Computed values

Ti2NbGe6 (C222), (001) surface, 13.5 Å film by HSEsol (remark: doubtful: it includes the strain energy of another functional's geometry) → surface energy σ 2.01 J/m^2